- monolayer SnSiSe$_2$ in the SnS structure, Si and Se on top, Sn and Se at the bottom, in a form with the polar displacement turned along the zigzag axis, on the polar form's lattice: DFT (LDA) (remark: not checked against measurements) energy relative to the polar phase 86.91 meV per 4-atom cell
- an SnS-type monolayer of SiGeS2 (Si and S above, Ge and S below), in a form with the polar displacement turned along the zigzag axis, on the polar form's lattice: DFT-PBEsol (remark: not checked against measurements; the gap closes away from the polar form, so it's sensitive to the k-mesh) energy relative to the polar phase 629.13 meV per 4-atom cell
- 2D SnSiSeTe sheet with the SnS prototype structure, Si and Se on the upper face and Sn and Te on the lower face, in a form with the cell's two metals shifted opposite ways, on the polar form's lattice: r2SCAN+rVV10 (remark: not checked against measurements; the gap closes away from the polar form, so it's sensitive to the k-mesh) energy relative to the polar phase 193.50 meV per 4-atom cell
- monolayer PbSnS$_2$ in the SnS structure, Sn and S on top, Pb and S at the bottom, in a form with the polar displacement turned along the zigzag axis, on the polar form's lattice: DFT-PBEsol (remark: not checked against measurements) energy relative to the polar phase 1.44 meV per 4-atom cell
- monolayer PbGeTe$_2$ in the SnS structure, Ge and Te on top, Pb and Te at the bottom, in a form with no polar shift, on its own relaxed lattice: DFT (LDA) (remark: not checked against measurements) energy relative to the polar phase 35.59 meV per 4-atom cell
- ML SiSe (structure type: SnS), in a form that is relaxed from a start with the two planes slid opposite ways, and the metals close together between the chalcogens, on the polar form's lattice: DFT-r2SCAN (remark: not checked against measurements; the gap closes away from the polar form, so it's sensitive to the k-mesh; the gap closes, so it's sensitive to the k-mesh) energy relative to the polar phase -431.59 meV per 4-atom cell